Simulation summary

According to r2SCAN+rVV10, RhPS (space group P2₁3, #198) has a shear modulus of elasticity of 118 GPa and a modulus of elasticity of 290 GPa.